DFT results

Compound  System  Functional  Remark  O 1s BE shift with respect to the mean pristine orthorhombic Hf0.5Zr0.5O2 line between 3 and 5.5 Å from the metal [eV]  Initial-state part of the O 1s shift (relative to the mean line 3 to 5.5 Å from the metal in the orthorhombic Hf0.5Zr0.5O2 without the defect) [eV]  Final-state (screening) part of the O 1s shift (relative to the mean line 3 to 5.5 Å from the metal in the orthorhombic Hf0.5Zr0.5O2 without the defect) [eV]
orthorhombic Hf0.5Zr0.5O2 sandwiched between two TiN(111) electrodes with 5.6 extra O/nm²  added O atom (bonded to 2 Ti at 2.01 to 2.20 Å and 2 Zr at 2.18 to 2.28 Å; 1.5 Å into the orthorhombic Hf0.5Zr0.5O2 from the electrode's outer plane that the polarization points away from) at interstitial O (1.5 Å into the orthorhombic Hf0.5Zr0.5O2 from the electrode's outer plane that the polarization points away from) in a stack  PBEsol ΔSCF on r²SCAN geometries  atoms' shifts narrowly missed their lab check; one small model of the interface; the oxide has a head-to-head domain wall; includes a wider rearrangement of the stack; atoms move off their sites; the shift's zero is unsure by a few tenths of an eV  -1.16  -0.61  -0.55